Simulation summary

LiLu$_{2}$RuO$_{6}$ (space group No. 14) was studied in DFT-LDA, where its magnetization M equals 0.30 μB per atom.
Within DFT-LDA, Mn2OsSi (space group F-43m) (remark: not the ground state; doubtful) is found to have a magnetization M of 0.50 μB per atom.